Computed values

K2ZnCr4O14·2H2O in P-1 by r2SCAN -> bulk modulus 27 GPa
Ga2AgCa in Cmcm by r2SCAN -> bulk modulus 64 GPa
Bi2FeO7Se2Cl3 in P21/m by r2SCAN+U+rVV10 -> bulk modulus 48 GPa
V2NiGe in P21/m by r2SCAN -> bulk modulus 164 GPa